Simulation summary

wurtzite GaN (P63mc), Ca on Ga's site next to interstitial Li, charge +1, spin 1/2, about Cs symmetry, nucleus: Ga with 4 N at 1.91 to 2.00 Å, 2.0 Å from the atom with the most spin | PBEsol on HSE06 geometries (remark: the isotropic part lacks core polarization) | ⁶⁹Ga isotropic hyperfine coupling -48.2 MHz | axial hyperfine coupling constant b of ⁶⁹Ga (with A∥ = a + 2b) -2.28 MHz